- (1 0 0) Cd5S2Se3 surface [C2], 4.7-Å-thick slab: HSE06 E_surf 0.55 J/m^2
- Li2MnTeO6 [C2], (100) surface, 4.7 Å film: PBEsol E_surf 0.93 J/m^2
- VMo5 intermetallic [Cmmm], (1 0 0) surface plane, 6.6-Å-thick slab: r2SCAN E_surf 3.14 J/m^2
- barium iridium oxide (Ba2IrO6) [Fm-3m], (1 1 0) surface plane, 11.4-Å-thick slab: MACE-MPA-0 (machine-learned potential) E_surf 0.32 J/m^2
- GdAuSn intermetallic [P6_3mc], (10-10) surface plane, 4.0-Å-thick slab: HISS (remark: doubtful: it includes the strain energy of another functional's geometry) E_surf 1.29 J/m^2
- Pt2Ag5 intermetallic [C2/m], (1 0 0) surface plane, 8.9-Å-thick slab: EAM (force field) E_surf 1.92 J/m^2
- (1 1 0) Cr3CAs surface [Cmcm], 8.4-Å-thick slab: SevenNet-0 (machine-learned potential) (remark: not the ground state) E_surf 1.76 J/m^2
- (0 1 0) Cd2HgSeTe2 surface [Cmc2_1], 7.8-Å-thick slab: PET-OMat-S (machine-learned potential) E_surf 0.14 J/m^2
- SrAu3 intermetallic [R-3m], (11-20) surface plane, 9.3-Å-thick slab: LDA (remark: doubtful: it includes the strain energy of another functional's geometry) E_surf 0.98 J/m^2
- CaCu9Cd2 intermetallic [P4/mbm], (1 0 0) surface plane, 4.1-Å-thick slab: HISS (remark: doubtful: it includes the strain energy of another functional's geometry) E_surf 1.27 J/m^2
- ScIrCoIn intermetallic [F-43m], (1 1 0) surface plane, 4.4-Å-thick slab: r2SCAN+rVV10 E_surf 1.62 J/m^2
- V4Cr2Mn3 intermetallic [P-3m1], (10-11) surface plane, 12.6-Å-thick slab: r2SCAN E_surf 3.46 J/m^2
- CsVSe3 [C2221], (110) surface, 12.9 Å film: HISS (remark: doubtful: it includes the strain energy of another functional's geometry) E_surf 0.11 J/m^2
- FePtPdNi intermetallic [R3m], (11-20) surface plane, 5.3-Å-thick slab: PBEsol E_surf 2.22 J/m^2
- (0 1 0) Mg2Cd2S3Se surface [Cm], 4.1-Å-thick slab: PBEsol+D3(BJ) (remark: doubtful: it includes the strain energy of another functional's geometry) E_surf 0.59 J/m^2
- NbPd intermetallic [P4/mmm], (1 1 0) surface plane, 9.8-Å-thick slab: r2SCAN+rVV10 (remark: doubtful: it includes the strain energy of another functional's geometry) E_surf 2.56 J/m^2
- iron indium selenide (FeIn2Se4) [I-42m], (1 0 1) surface plane, 15.4-Å-thick slab: LDA (remark: doubtful: it includes the strain energy of another functional's geometry) E_surf 0.57 J/m^2
- MgPt5Ag2 [I4/mmm], (100) surface, 3.9 Å film: PBEsol E_surf 1.90 J/m^2
- BaAu intermetallic [Pnma], (1 0 0) surface plane, 8.3-Å-thick slab: r2SCAN E_surf 0.59 J/m^2
- calcium lanthanum cobalt arsenide (CaLaCo4As4) [P4/mmm], (1 0 1) surface plane, 14.8-Å-thick slab: LDA (remark: doubtful: it includes the strain energy of another functional's geometry) E_surf 1.36 J/m^2
- Fe5Co4 intermetallic [I4/mmm], (1 0 0) surface plane, 8.4-Å-thick slab: EAM (force field) E_surf 1.99 J/m^2
- SrZrPt2 [P4/mmm], (110) surface, 12.0 Å film: optB86b-vdW (remark: doubtful: it includes the strain energy of another functional's geometry) E_surf 1.11 J/m^2
- Cr4N [Fdd2], (110) surface, 9.4 Å film: r2SCAN E_surf 2.79 J/m^2
- Zn3SeTe2 [P63mc], (10-10) surface, 7.2 Å film: r2SCAN E_surf 0.27 J/m^2
- lanthanum ruthenium silicide (LaRuSi2) [P2_1/m], (0 1 0) surface plane, 6.1-Å-thick slab: HISS+SOC (remark: doubtful: it includes the strain energy of another functional's geometry) E_surf 1.62 J/m^2
- Pt2Cu intermetallic [Pnma], (0 0 1) surface plane, 12.2-Å-thick slab: PBEsol E_surf 1.97 J/m^2
- hafnium zirconium niobium nitride (HfZr3NbN5) [I4mm], (1 1 0) surface plane, 6.8-Å-thick slab: r2SCAN+D3(BJ) (remark: doubtful: the cells may differ in a second way, such as a distortion that only some of them made, so their differences needn't come from the stated change) E_surf 1.93 J/m^2
- Pd2ZnIn [Fm-3m], (110) surface, 8.9 Å film: r2SCAN+D3(BJ) E_surf 1.44 J/m^2
- yttrium gallium nitride (YGaN2) [P3m1], (11-20) surface plane, 7.0-Å-thick slab: rSCAN (remark: doubtful: it includes the strain energy of another functional's geometry) E_surf 0.87 J/m^2
- Ta4Rh [I4/m], (110) surface, 10.1 Å film: MS1 (remark: doubtful: it includes the strain energy of another functional's geometry) E_surf 3.52 J/m^2
- (1 0 1) rutile SnO2 surface [P4_2/mnm], 8.0-Å-thick slab: SevenNet-l3i5 (machine-learned potential) E_surf 1.42 J/m^2
- cesium tungsten bromide (Cs2WBr6) [Fm-3m], (1 1 1) surface plane, 18.3-Å-thick slab: BEEF-vdW (remark: doubtful: it includes the strain energy of another functional's geometry) E_surf 0.13 J/m^2